Simulation summary

amorphous InGaZnO4, O atom (bonded to 1 In and 2 Ga; 3.55 Å from the defect) at interstitial H (charge -1; as H on metal; nearest metals Zn at 1.6 Å, Zn at 1.7 Å, Ga at 2.5 Å, Ga at 2.8 Å and In at 3.5 Å) by HSE06 on r2SCAN geometries (remark: such values missed their lab check; a learned potential made the glass; usually not the lowest form at this charge; includes a lasting rearrangement of the glass) → quadrupole coupling C_Q of ¹⁷O 5.62 MHz
wurtzite aluminum nitride (space group P63mc, No. 186), complex of a silicon-for-aluminum substitution and a missing nitrogen atom, most stable geometry for each charge state by HSE06 (remark: not checked against measurements) → lowest principal value of the elastic dipole (positive if it expands the crystal) (charge 0) -10.7 eV, middle principal value of the elastic dipole (positive if it expands the crystal) (charge 0) -10.7 eV, highest principal value of the elastic dipole (positive if it expands the crystal) (charge 0) 10.0 eV